Relaxed structures from a DFT study of these cases:
- N on Si's site with added H near the interface of nitrided SiO2 on 4H-SiC(11-20)
- N on Si's site near the interface of nitrided SiO2 on 4H-SiC(11-20)

They can include metastable forms and reference structures, such as a clean host or a free molecule. Learned potentials proposed many of the starting structures, and made any amorphous part.

A periodic cell (C68H5N13O60Si106), relaxed in HSE06:
252
Lattice="10.6618 0 0 0 10.0772 0 0.2082 1.0451 27.3764" pbc="T T T"
Si 2.633 0.167 0.624
C 2.722 2.129 0.588
Si 8.012 0.404 0.748
Si 0.949 2.88 0.663
Si 9.95 5.387 0.699
Si 6.199 7.814 0.74
C 6.302 9.688 0.731
Si 6.261 2.851 0.81
Si 4.589 5.281 0.806
Si 0.939 7.841 0.796
N 7.845 2.15 0.939
N 0.872 4.641 0.876
N 6.209 4.601 0.925
N 4.63 7.032 0.936
N 10.015 7.133 0.927
N 1.006 9.602 0.88
C 8.933 4.666 2.14
Si 0.075 0.236 2.195
Si 5.375 0.26 2.227
C 0.038 2.125 2.154
Si 3.579 2.741 2.223
Si 8.909 2.775 2.197
C 3.58 4.638 2.242
Si 1.816 5.27 2.224
Si 7.163 5.281 2.221
C 1.878 7.15 2.241
C 7.208 7.168 2.178
Si 3.649 7.748 2.232
Si 8.983 7.796 2.204
C 3.619 9.655 2.15
C 8.963 9.699 2.175
C 5.343 2.142 2.269
Si 2.719 0.215 3.73
C 2.69 2.114 3.745
Si 0.916 2.749 3.739
Si 9.821 5.281 3.74
Si 8.069 0.246 3.752
C 8.062 2.148 3.768
Si 6.27 2.764 3.781
C 0.933 4.642 3.765
C 6.284 4.658 3.777
Si 4.494 5.271 3.779
C 4.52 7.172 3.787
C 9.832 7.182 3.77
Si 0.958 7.791 3.773
Si 6.3 7.795 3.758
C 0.938 9.684 3.761
C 6.287 9.687 3.754
Si 0.059 0.237 5.3
Si 5.394 0.235 5.296
C 0.047 2.13 5.289
C 5.379 2.13 5.302
Si 3.598 2.747 5.288
Si 8.937 2.759 5.303
C 3.603 4.637 5.303
C 8.939 4.649 5.285
Si 1.827 5.27 5.298
Si 7.165 5.281 5.305
C 1.843 7.168 5.304
C 7.176 7.175 5.304
Si 3.622 7.793 5.308
Si 8.95 7.798 5.305
C 3.614 9.682 5.283
C 8.944 9.686 5.294
C 2.713 2.128 6.829
C 8.045 2.135 6.838
Si 0.938 2.754 6.826
Si 6.269 2.757 6.832
C 0.941 4.642 6.832
C 6.275 4.649 6.836
Si 4.497 5.273 6.835
Si 9.832 5.279 6.825
C 4.505 7.169 6.843
C 9.836 7.173 6.838
Si 0.95 7.794 6.834
Si 6.281 7.795 6.845
C 0.947 9.683 6.842
C 6.278 9.682 6.84
Si 2.721 10.313 6.829
Si 8.055 10.318 6.832
C 5.377 2.127 8.355
C 10.71 2.131 8.364
Si 3.602 2.752 8.369
Si 8.935 2.757 8.372
C 3.606 4.642 8.364
C 8.941 4.646 8.36
Si 1.831 5.274 8.364
Si 7.169 5.283 8.365
C 1.836 7.169 8.363
C 7.176 7.177 8.39
Si 3.613 7.794 8.373
Si 8.95 7.797 8.373
C 3.608 9.683 8.373
C 8.945 9.686 8.37
Si 5.386 10.312 8.374
Si 10.721 10.315 8.384
C 2.705 2.127 9.91
C 8.039 2.136 9.911
Si 0.932 2.75 9.902
Si 6.262 2.772 9.873
C 0.94 4.643 9.897
C 6.275 4.644 9.879
Si 4.502 5.275 9.891
Si 9.827 5.275 9.897
C 4.517 7.17 9.892
C 9.828 7.171 9.911
Si 0.961 7.791 9.904
Si 6.282 7.786 9.941
C 0.945 9.679 9.938
C 6.279 9.685 9.928
Si 2.728 10.308 9.923
Si 8.053 10.32 9.901
C 10.708 2.12 11.435
C 5.353 2.195 11.382
Si 3.578 2.779 11.442
C 8.939 4.635 11.429
C 3.612 4.657 11.42
Si 7.155 5.232 11.424
Si 1.84 5.273 11.423
C 1.892 7.18 11.409
Si 5.397 10.409 11.413
Si 8.936 2.756 11.451
C 7.116 7.111 11.517
Si 3.707 7.784 11.457
Si 8.933 7.781 11.452
C 3.646 9.694 11.471
C 8.902 9.686 11.45
Si 10.706 10.301 11.486
Si 6.251 2.748 12.948
Si 9.851 5.28 12.944
C 6.382 7.429 12.881
N 6.293 10.179 12.91
C 2.672 2.147 13.032
C 8.053 2.176 13.022
Si 0.894 2.715 13.003
C 0.939 4.627 12.967
C 6.267 4.598 12.975
Si 4.507 5.254 12.968
C 4.791 7.109 12.969
C 9.918 7.169 12.951
Si 1.038 7.797 12.957
H 6.369 8.49 12.954
Si 2.717 10.339 13.003
Si 8.048 10.38 12.982
C 0.953 9.676 13.082
N 7.255 7.023 14.044
N 2.157 7.12 14.145
N 10.575 1.987 14.309
N 5.218 2.216 14.271
N 3.494 4.639 14.292
Si 8.834 7.801 14.335
N 8.943 9.575 14.289
Si 5.377 10.561 14.333
Si 7.229 5.315 14.402
Si 1.905 5.41 14.377
Si 3.76 7.805 14.4
C 3.741 9.68 14.415
Si 9.011 2.777 14.519
Si 3.633 2.904 14.461
C 9.005 4.659 14.523
Si 10.56 10.311 14.545
H 3.267 9.979 15.36
O 6.376 10.112 15.508
O 0.893 5.302 15.676
O 9.456 7.119 15.698
H 8.421 2.272 15.777
O 6.473 4.931 15.779
Si 9.937 5.546 15.875
O 4.253 7.329 15.868
O 3.122 2.544 15.981
O 0.385 9.883 16.068
O 4.164 4.688 17.104
Si 6.412 10.03 17.1
Si 5.748 5.054 17.195
Si 3.337 3.335 17.396
O 9.547 5.097 17.379
Si 4.67 7.604 17.396
O 5.162 9.132 17.574
O 7.781 9.361 17.566
O 6.406 1.432 17.694
O 5.858 6.563 17.748
Si 0.526 9.972 17.698
O 0.429 1.445 18.104
O 1.911 3.592 18.079
O 6.413 4.002 18.216
O 1.943 9.413 18.241
O 3.447 7.347 18.415
O 4.226 2.505 18.473
O 10.072 9.166 18.565
Si 5.834 2.566 18.663
Si 0.944 2.674 18.997
Si 9.87 5.033 18.957
Si 8.519 9.294 18.994
O 0.44 6.029 19.309
Si 2.75 8.495 19.309
O 10.301 3.537 19.387
O 7.89 8.03 19.775
O 8.62 5.504 19.881
O 8.255 10.592 19.933
O 3.945 9.294 20.043
O 6.305 2.322 20.17
O 1.779 2.193 20.29
O 1.8 7.884 20.47
Si 0.662 6.78 20.727
Si 8.435 6.872 20.747
Si 7.195 1.217 20.942
O 9.904 7.406 21.206
O 6.13 10.169 21.44
Si 4.551 9.784 21.453
O 3.722 1.037 21.798
Si 2.338 1.845 21.75
O 1.025 5.716 21.898
O 7.473 6.635 22.015
O 8.035 1.989 22.096
O 1.173 0.984 22.485
O 4.31 8.607 22.533
O 2.668 3.16 22.64
O 9.678 4.122 22.66
O 7.002 4.24 22.935
Si 8.315 3.288 23.032
Si 0.179 5.163 23.167
Si 6.846 5.819 23.28
O 5.311 6.332 23.541
Si 4.936 7.903 23.84
O 10.187 6.37 23.989
O 6.386 8.545 24.08
Si 1.015 10.859 24.081
Si 2.324 3.398 24.202
O 1.214 4.551 24.235
O 1.891 9.602 24.547
O 10.128 10.742 24.451
O 8.557 2.783 24.557
O 7.697 6.001 24.657
O 1.645 2.073 24.825
O 7.556 10.524 25.038
O 3.597 3.751 25.115
Si 9.1 6.667 25.125
O 3.992 8.239 25.126
O 8.882 8.264 25.066
Si 8.882 1.344 25.204
Si 7.427 8.937 25.221
Si 2.84 9.182 25.782
Si 4.042 3.994 26.645
O 9.538 6.136 26.592
O 6.908 8.407 26.648
O 3.385 10.493 26.635
O 9.154 1.342 26.79
H 0.418 3.618 26.803
O 1.887 8.376 26.813
O 5.591 3.474 26.858
O 4.114 5.618 26.874
H 5.968 11.078 27.219

A periodic cell (C68H5N13O60Si106, charge -1, net moment 1 μB), relaxed in HSE06:
252
Lattice="10.6618 0 0 0 10.0772 0 0.2082 1.0451 27.3764" pbc="T T T"
Si 2.63 0.17 0.62
C 2.718 2.133 0.584
Si 8.008 0.409 0.747
Si 0.945 2.886 0.663
Si 9.947 5.39 0.701
Si 6.195 7.819 0.732
C 6.297 9.694 0.719
Si 6.258 2.857 0.81
Si 4.586 5.287 0.805
Si 0.936 7.844 0.792
N 7.842 2.156 0.933
N 0.87 4.646 0.872
N 6.207 4.607 0.919
N 4.625 7.039 0.925
N 10.011 7.138 0.917
N 1.002 9.607 0.869
C 0.034 2.131 2.148
C 8.929 4.671 2.138
C 3.615 9.661 2.141
Si 0.071 0.241 2.189
Si 5.371 0.267 2.219
Si 3.575 2.747 2.223
Si 8.904 2.78 2.197
C 3.576 4.644 2.237
Si 1.813 5.276 2.224
Si 7.16 5.287 2.219
C 1.874 7.156 2.233
C 7.205 7.174 2.163
Si 3.645 7.754 2.226
Si 8.979 7.801 2.198
C 8.959 9.704 2.168
C 5.338 2.149 2.264
Si 2.713 0.223 3.725
Si 8.064 0.252 3.749
C 2.685 2.122 3.739
Si 0.911 2.756 3.739
Si 9.817 5.287 3.743
Si 6.296 7.802 3.744
C 6.281 9.695 3.738
C 8.057 2.155 3.764
Si 6.265 2.771 3.781
C 0.929 4.649 3.761
C 6.281 4.665 3.772
Si 4.491 5.279 3.779
C 4.516 7.179 3.776
C 9.829 7.188 3.759
Si 0.954 7.798 3.768
C 0.933 9.691 3.751
Si 0.052 0.244 5.296
Si 5.387 0.245 5.284
C 0.042 2.138 5.284
C 5.373 2.14 5.297
Si 3.593 2.757 5.288
Si 8.932 2.766 5.306
C 3.6 4.646 5.299
C 8.935 4.655 5.283
Si 1.823 5.278 5.299
Si 7.161 5.289 5.306
C 1.839 7.176 5.292
C 7.174 7.182 5.274
Si 3.616 7.802 5.301
Si 8.946 7.803 5.299
C 3.607 9.692 5.269
C 8.939 9.693 5.285
C 2.708 2.141 6.824
C 8.04 2.141 6.835
Si 0.933 2.763 6.828
Si 6.264 2.767 6.836
C 0.938 4.651 6.828
C 6.272 4.656 6.833
Si 4.497 5.285 6.836
Si 9.826 5.285 6.832
C 4.503 7.181 6.825
C 9.834 7.178 6.824
Si 0.947 7.801 6.829
Si 6.279 7.804 6.814
C 0.939 9.691 6.829
C 6.269 9.693 6.812
Si 2.713 10.324 6.821
Si 8.046 10.323 6.831
C 1.846 7.179 8.344
C 7.163 7.183 8.326
C 5.372 2.139 8.355
C 10.705 2.137 8.359
Si 3.601 2.772 8.37
Si 8.929 2.761 8.381
C 8.936 4.649 8.365
C 3.608 4.659 8.362
Si 1.831 5.285 8.366
Si 7.162 5.293 8.376
Si 3.617 7.809 8.366
Si 8.94 7.793 8.368
C 3.598 9.701 8.355
C 8.933 9.686 8.362
Si 5.379 10.323 8.353
Si 10.704 10.321 8.376
C 8.035 2.127 9.909
C 2.706 2.162 9.909
Si 0.924 2.761 9.907
Si 6.262 2.772 9.891
C 0.943 4.647 9.894
C 6.274 4.648 9.898
Si 4.511 5.3 9.898
Si 9.823 5.274 9.915
C 4.512 7.195 9.894
C 9.856 7.168 9.88
Si 0.953 7.799 9.878
Si 6.297 7.798 9.9
C 0.93 9.691 9.913
C 6.265 9.691 9.876
Si 2.699 10.342 9.898
Si 8.04 10.309 9.911
C 7.27 7.109 11.272
C 10.697 2.117 11.434
C 5.375 2.167 11.418
C 3.647 4.705 11.442
Si 1.849 5.281 11.421
Si 7.173 5.296 11.446
C 1.851 7.184 11.388
Si 3.608 7.844 11.414
Si 8.961 7.774 11.436
C 3.577 9.733 11.424
C 8.919 9.668 11.446
Si 5.359 10.349 11.384
Si 8.907 2.716 11.474
Si 3.597 2.802 11.456
C 8.936 4.606 11.453
Si 10.695 10.297 11.479
C 9.904 7.146 12.945
Si 0.993 7.776 12.945
N 5.889 8.123 12.932
C 6.133 9.613 12.928
C 7.985 2.06 13.045
C 2.667 2.17 13.021
Si 0.888 2.718 12.997
Si 6.252 2.792 12.978
C 0.954 4.622 12.956
C 6.312 4.689 13.031
Si 9.857 5.262 12.958
Si 4.567 5.391 12.988
C 4.58 7.389 12.986
Si 8.011 10.19 13.027
Si 2.687 10.361 12.986
C 0.947 9.666 13.059
H 6.559 7.665 13.631
N 5.212 2.163 14.24
N 2.044 7.096 14.186
N 10.582 1.965 14.294
N 3.549 4.677 14.272
Si 3.655 2.923 14.433
Si 1.928 5.369 14.371
N 9.013 9.524 14.35
Si 5.29 10.485 14.371
Si 9.006 2.717 14.526
Si 7.322 5.362 14.533
Si 8.986 7.73 14.495
Si 3.567 7.883 14.479
C 3.593 9.741 14.501
Si 10.583 10.298 14.539
C 9.07 4.599 14.552
N 7.491 7.014 14.602
H 3.059 10.117 15.38
O 6.316 10.144 15.566
O 1.024 5.076 15.71
O 9.931 7.087 15.716
H 8.448 2.214 15.8
O 6.488 4.733 15.803
Si 10.09 5.463 15.887
O 4.147 7.362 15.905
O 3.134 2.576 15.958
O 0.446 9.904 16.073
O 4.17 4.689 17.131
Si 6.413 10.015 17.138
Si 5.768 5.006 17.193
Si 3.341 3.334 17.385
O 9.625 5.038 17.389
Si 4.679 7.578 17.404
O 5.187 9.095 17.634
O 7.801 9.356 17.571
O 5.884 6.538 17.679
Si 0.555 9.951 17.696
O 6.431 1.402 17.777
O 0.464 1.416 18.143
O 1.924 3.577 18.097
O 1.964 9.366 18.242
O 6.391 3.999 18.293
O 4.221 2.478 18.457
O 3.505 7.315 18.489
O 10.093 9.16 18.572
Si 5.821 2.551 18.7
Si 0.977 2.652 19.017
Si 9.916 5.003 18.965
Si 8.539 9.288 18.993
O 0.478 6.007 19.331
Si 2.775 8.478 19.328
O 10.342 3.515 19.438
O 7.917 8.019 19.778
O 8.655 5.488 19.875
O 8.26 10.578 19.949
O 3.934 9.326 20.068
O 6.271 2.299 20.218
O 1.831 2.172 20.303
O 1.821 7.877 20.497
Si 0.687 6.767 20.742
Si 8.46 6.854 20.738
Si 7.197 1.199 20.953
O 9.924 7.384 21.218
Si 4.561 9.779 21.476
O 6.145 10.143 21.469
Si 2.363 1.837 21.769
O 3.748 1.032 21.866
O 1.049 5.709 21.922
O 7.488 6.615 22.004
O 8.046 1.976 22.101
O 1.183 0.984 22.494
O 4.31 8.585 22.537
O 2.673 3.162 22.652
O 9.682 4.123 22.662
O 7.007 4.229 22.936
Si 8.322 3.28 23.028
Si 0.186 5.157 23.176
Si 6.857 5.809 23.272
O 5.322 6.32 23.541
Si 4.942 7.89 23.843
O 10.198 6.368 23.997
O 6.391 8.537 24.075
Si 1.026 10.852 24.086
Si 2.325 3.393 24.213
O 1.204 4.534 24.253
O 1.902 9.592 24.544
O 10.139 10.736 24.457
O 8.569 2.781 24.556
O 7.705 5.995 24.649
O 1.658 2.061 24.837
O 7.563 10.521 25.023
O 3.6 3.755 25.117
Si 9.104 6.664 25.126
O 4 8.23 25.13
O 8.884 8.261 25.063
Si 8.888 1.341 25.202
Si 7.43 8.936 25.215
Si 2.847 9.176 25.784
Si 4.04 3.999 26.649
O 9.534 6.135 26.593
O 6.904 8.412 26.639
O 3.386 10.492 26.631
O 9.15 1.341 26.788
H 0.417 3.624 26.799
O 1.887 8.375 26.81
O 5.59 3.479 26.855
O 4.112 5.624 26.871
H 5.967 11.085 27.206

A periodic cell (C68H5N13O60Si106, charge -2), relaxed in HSE06:
252
Lattice="10.6618 0 0 0 10.0772 0 0.2082 1.0451 27.3764" pbc="T T T"
Si 2.634 0.168 0.621
C 2.721 2.131 0.582
Si 8.011 0.407 0.748
Si 0.947 2.883 0.664
Si 9.95 5.388 0.702
Si 6.199 7.817 0.73
C 6.3 9.692 0.715
Si 6.26 2.854 0.81
Si 4.59 5.285 0.805
Si 0.94 7.842 0.791
N 7.846 2.154 0.928
N 0.874 4.645 0.868
N 6.211 4.605 0.914
N 4.627 7.037 0.917
N 10.015 7.137 0.91
N 1.005 9.604 0.864
C 0.037 2.128 2.145
C 8.933 4.669 2.134
C 3.618 9.659 2.136
Si 0.076 0.238 2.19
Si 5.375 0.264 2.219
Si 3.579 2.745 2.225
Si 8.907 2.778 2.199
C 3.58 4.642 2.234
Si 1.816 5.273 2.224
Si 7.163 5.284 2.219
C 1.879 7.153 2.228
C 7.209 7.171 2.154
Si 3.65 7.751 2.224
Si 8.983 7.798 2.197
C 8.963 9.702 2.163
C 5.342 2.146 2.26
Si 2.717 0.22 3.726
C 2.688 2.119 3.735
Si 0.914 2.753 3.742
Si 9.821 5.285 3.745
Si 6.301 7.799 3.741
C 0.937 9.688 3.746
C 6.285 9.692 3.732
Si 8.067 0.249 3.751
C 8.061 2.152 3.76
Si 6.269 2.769 3.783
C 0.933 4.646 3.757
C 6.285 4.662 3.767
Si 4.495 5.276 3.78
C 4.52 7.177 3.768
C 9.833 7.185 3.754
Si 0.958 7.794 3.769
Si 0.057 0.24 5.298
Si 5.392 0.242 5.285
C 0.046 2.134 5.28
C 5.378 2.137 5.293
Si 3.598 2.754 5.291
Si 8.935 2.763 5.309
C 3.604 4.643 5.295
C 8.939 4.652 5.28
Si 1.827 5.276 5.302
Si 7.165 5.286 5.309
C 1.844 7.172 5.286
C 7.18 7.178 5.261
Si 3.622 7.799 5.3
Si 8.951 7.799 5.3
C 3.612 9.689 5.263
C 8.943 9.69 5.28
C 2.712 2.137 6.82
C 8.045 2.137 6.832
Si 0.937 2.76 6.832
Si 6.268 2.764 6.841
C 0.942 4.647 6.825
C 6.278 4.652 6.83
Si 4.503 5.283 6.839
Si 9.829 5.283 6.838
C 4.511 7.178 6.813
C 9.84 7.175 6.818
Si 0.952 7.797 6.832
Si 6.287 7.801 6.81
C 0.944 9.688 6.824
C 6.274 9.69 6.804
Si 2.718 10.321 6.823
Si 8.05 10.318 6.835
C 1.858 7.175 8.337
C 7.168 7.181 8.307
C 3.604 9.696 8.347
C 5.376 2.133 8.352
C 10.71 2.133 8.355
Si 3.608 2.769 8.372
Si 8.932 2.759 8.387
C 8.94 4.646 8.364
C 3.613 4.655 8.358
Si 1.838 5.282 8.37
Si 7.166 5.295 8.387
Si 3.629 7.804 8.364
Si 8.945 7.786 8.376
C 8.938 9.681 8.358
Si 5.386 10.315 8.357
Si 10.708 10.315 8.38
C 8.037 2.12 9.906
C 2.712 2.157 9.905
Si 0.929 2.759 9.909
Si 6.265 2.766 9.9
C 0.949 4.644 9.892
C 6.274 4.638 9.896
Si 4.52 5.3 9.901
Si 9.825 5.277 9.922
C 4.522 7.192 9.878
C 9.88 7.168 9.873
Si 0.968 7.793 9.882
Si 6.323 7.776 9.921
C 0.939 9.687 9.908
C 6.267 9.682 9.867
Si 2.707 10.337 9.898
Si 8.039 10.3 9.914
C 7.272 7.103 11.265
C 10.699 2.11 11.428
C 5.382 2.15 11.424
C 3.656 4.702 11.442
Si 1.86 5.277 11.424
Si 7.181 5.33 11.44
C 1.871 7.179 11.393
Si 3.639 7.838 11.419
Si 8.927 7.753 11.424
C 3.58 9.728 11.42
C 8.92 9.66 11.439
Si 5.369 10.322 11.395
Si 8.906 2.712 11.476
Si 3.608 2.799 11.457
C 8.938 4.596 11.45
Si 10.689 10.289 11.472
Si 9.857 5.256 12.95
C 9.9 7.137 12.931
Si 0.988 7.767 12.946
C 7.985 2.049 13.043
C 2.666 2.174 13.012
Si 0.89 2.717 12.989
Si 6.249 2.793 12.989
C 0.956 4.62 12.954
C 6.32 4.682 13.029
Si 4.584 5.408 12.992
C 4.548 7.389 13.007
C 6.12 9.636 12.958
C 0.941 9.66 13.046
Si 7.997 10.171 13.021
Si 2.681 10.364 12.977
N 5.67 8.292 13.438
H 6.45 7.749 13.883
N 1.995 7.106 14.222
N 10.586 1.955 14.286
N 5.202 2.198 14.262
N 3.544 4.692 14.27
N 9.01 9.511 14.347
Si 3.65 2.942 14.426
Si 1.922 5.379 14.373
Si 5.265 10.505 14.369
Si 9.01 2.705 14.515
C 9.077 4.582 14.546
Si 7.329 5.344 14.526
Si 8.994 7.712 14.486
Si 3.544 7.903 14.466
C 3.556 9.769 14.503
Si 10.577 10.288 14.52
N 7.523 6.981 14.651
H 2.991 10.163 15.351
O 6.303 10.201 15.574
O 1.025 5.046 15.715
O 9.96 7.079 15.708
H 8.461 2.202 15.795
O 6.494 4.708 15.804
Si 10.094 5.454 15.871
O 4.108 7.359 15.901
O 3.109 2.59 15.953
O 0.437 9.907 16.068
O 4.168 4.693 17.133
Si 6.401 10.022 17.131
Si 5.768 5.005 17.18
Si 3.332 3.343 17.372
O 9.623 5.036 17.384
Si 4.671 7.577 17.379
O 5.181 9.091 17.627
O 7.791 9.359 17.566
O 5.878 6.539 17.663
Si 0.55 9.953 17.682
O 6.427 1.389 17.822
O 0.467 1.418 18.144
O 1.924 3.589 18.107
O 1.955 9.364 18.241
O 6.38 4.005 18.3
O 4.209 2.482 18.451
O 3.511 7.315 18.491
O 10.087 9.171 18.573
Si 5.807 2.559 18.703
Si 0.976 2.657 19.012
Si 9.915 5.004 18.953
Si 8.531 9.298 18.982
O 0.478 6.008 19.328
Si 2.775 8.478 19.315
O 10.34 3.519 19.442
O 7.919 8.03 19.782
O 8.659 5.493 19.873
O 8.252 10.587 19.945
O 3.925 9.337 20.064
O 6.253 2.317 20.231
O 1.825 2.176 20.305
O 1.826 7.877 20.494
Si 0.69 6.769 20.733
Si 8.464 6.86 20.73
Si 7.187 1.21 20.943
O 9.928 7.385 21.218
Si 4.557 9.783 21.467
O 6.14 10.149 21.466
Si 2.36 1.84 21.766
O 3.743 1.032 21.872
O 1.052 5.713 21.919
O 7.494 6.619 22.001
O 8.042 1.98 22.098
O 1.179 0.989 22.494
O 4.311 8.586 22.529
O 2.672 3.163 22.653
O 9.683 4.125 22.661
O 7.008 4.233 22.935
Si 8.323 3.281 23.023
Si 0.187 5.161 23.17
Si 6.862 5.815 23.266
O 5.326 6.324 23.535
Si 4.944 7.894 23.835
O 10.199 6.371 23.994
O 6.393 8.54 24.068
Si 1.026 10.855 24.086
Si 2.325 3.395 24.212
O 1.204 4.537 24.25
O 1.903 9.595 24.541
O 10.139 10.737 24.456
O 8.57 2.782 24.55
O 7.707 6 24.646
O 1.656 2.064 24.836
O 7.564 10.523 25.015
O 3.6 3.756 25.116
Si 9.107 6.667 25.125
O 4.001 8.233 25.121
O 8.886 8.264 25.058
Si 8.887 1.342 25.2
Si 7.431 8.937 25.21
Si 2.849 9.178 25.783
O 9.538 6.136 26.589
O 6.903 8.413 26.631
O 3.389 10.494 26.625
Si 4.042 3.997 26.65
O 9.15 1.341 26.783
H 0.423 3.623 26.798
O 1.888 8.375 26.804
O 5.593 3.479 26.851
O 4.116 5.623 26.867
H 5.97 11.084 27.202
